DFT results

* orthorhombic distrontium cuprate in Immm, orthorhombic: PBEsol+U+SOC average DOS within approximately ±0.2 eV of the Fermi level 0.119 states/eV per atom
* Al5P3Sb2 in I-4m2: r²SCAN+D4 effective mass of electrons 0.40 m₀
* tetragonal Al2InPAs2 in I-4m2, tetragonal, -3% uniaxial deformation along [110], cell otherwise fixed: GFN1-xTB (tight binding) energy relative to the unstrained structure 5.923 meV/atom, σ (uniaxial, tension positive) -2.759 GPa
* orthorhombic PbGe5C2 in Pmm2, orthorhombic: HSE06 mean atomic volume 18.6 A^3/atom
* orthorhombic Sn2VNb3 in Amm2, orthorhombic: r2SCAN mass density 8.550 g/cm^3, nearest-neighbor distance averaged over all atoms 2.840 Å, lattice parameter a 4.933 Å, unit cell dimension b 4.939 Å, length of lattice vector c 9.040 Å, mean bond length between the V site and its 14 nearest neighbours 3.074 Å
* AlTa3C2 MAX phase, uniaxially strained by +1.5% along [1-100]: HSE06 average DOS within approximately ±0.4 eV of the Fermi level 0.134 states/eV per atom, energy relative to the unstrained structure 4.011 meV/atom, σ (uniaxial, tension positive) 6.372 GPa
* orthorhombic Ag3Ba2P in Pmm2, orthorhombic: PET-OMat-S (machine-learned potential) incompressibility 40 GPa
* orthorhombic AgAuCaSr in Amm2, orthorhombic: v2-sregTM average DOS within approximately ±0.2 eV of the Fermi level 0.607 states/eV per atom, mean magnitude of the group velocity on the Fermi surface 4.842 10⁵ m/s
* monoclinic GeBiTe2Se in C2, monoclinic, -1% biaxial strain parallel to (001): r²SCAN+D3(BJ) first-shell Ge bond distance (max.) 2.583 Å, perpendicular strain ε_⊥ along the (001) normal 0.866 %
* hexagonal ZrScN in P-6m2, hexagonal, +1.5% biaxial strain parallel to (11-20): r2SCAN softest optical mode frequency at q = 0 (negative if unstable) 41.58 1/cm
* tetragonal RbCsGeCl4 in I4mm, tetragonal: LDA effective mass of electrons 0.19 m₀
* orthorhombic AuSr2 in Pnnm, orthorhombic, +2.4% biaxial strain parallel to (010): HSE06 mean atomic volume 43.7 A^3/atom
* monoclinic AgGeSeS2 in C2/m, monoclinic, +1.5% biaxial strain parallel to (001): r²SCAN+D3(BJ) first-shell Ag bond distance (max.) 2.595 Å, perpendicular strain ε_⊥ along the (001) normal -1.644 %
* HgCdSe2 in P3m1: PET-OMAD-S (machine-learned potential) mean atomic volume 28.5 A^3/atom
* cubic InAuLaCa in F-43m, cubic: r2SCAN formation enthalpy -0.71 eV atom⁻¹
* orthorhombic InCd2Co4Mn in Pmmm, orthorhombic: PBEsol mass density 9.610 g/cm^3, nearest-neighbor distance averaged over all atoms 2.526 Å, lattice parameter a 2.987 Å, unit cell dimension b 4.254 Å, length of lattice vector c 8.570 Å, mean bond length between the Cd site and its 14 nearest neighbours 2.780 Å
* monoclinic ordered BaZn1.5Cd0.5O3 in C2, monoclinic: r2SCAN total (electronic + ionic) dielectric constant 28.0
* HfRh2Ni in P4/mmm: SCAN (remark: doubtful: it includes the strain energy of another functional's geometry) formation enthalpy -0.73 eV atom⁻¹
* trigonal VZrTa3N5 in P3m1, trigonal: MACE-MPA-0 (machine-learned potential) incompressibility 310 GPa
* tetragonal Ge2Sn in I-4m2, tetragonal: PET-OMAD-S (machine-learned potential) mean atomic volume 26.6 A^3/atom
* RbNaZrF6 in P312: PBEsol polycrystalline shear modulus in the Voigt-Reuss-Hill approximation 9.11 GPa, VRH Young's modulus 23.77 GPa, stiffness matrix element C11 39.31 GPa, stiffness matrix element C12 20.78 GPa, stiffness matrix element C13 13.06 GPa
* tetragonal CuNiV2 in P4/mmm, tetragonal: HSE06 average DOS within approximately ±0.2 eV of the Fermi level 0.579 states/eV per atom, mean magnitude of the group velocity on the Fermi surface 4.683 10⁵ m/s
* Ge5SSe3Te in R3m: TM calculated electronic band gap 0.22 eV
* tetragonal Co2LaSiAs in I4mm, tetragonal: LDA average DOS within approximately ±0.2 eV of the Fermi level 0.711 states/eV per atom, spin polarization P close to the Fermi level 12.14 %, maximum local spin moment 0.614 Bohr magnetons
* tetragonal NaLaOSe in P4/nmm, tetragonal: optB88-vdW softest optical mode frequency at q = 0 (negative if unstable) 71.65 1/cm
* orthorhombic WNbB2 in Pmc21, orthorhombic: PBEsol Debye temperature from elastic constants 617.8 K
* monoclinic ordered MgGeP0.5As0.5Bi in C2, monoclinic: vdW-DF-cx formation enthalpy -0.04 eV atom⁻¹
* cubic BiInMg in F-43m, cubic: r2SCAN formation enthalpy -0.10 eV atom⁻¹
* tetragonal Ga2CO in I-42d, tetragonal, same cell size and shape as Al2CO: HSE06 calculated minimum direct energy gap 3.252 eV
* RbLi2ScSb2 in P-3m1: LDA (remark: without LO-TO splitting) ω_max(Γ) 446 1/cm
* Ge3La2S6 in R3m: rVV10 (remark: without LO-TO splitting) ω_max(Γ) 274 1/cm
* trigonal Al3In3Sb2As4 in P3m1, trigonal, -3% biaxial strain parallel to (11-20), zero out-of-plane strain: HSE06 calculated minimum direct energy gap 1.104 eV, energy relative to the unstrained structure 23.98 meV/atom, direction-averaged in-plane stress σ_ip (positive for tension) -4.897 GPa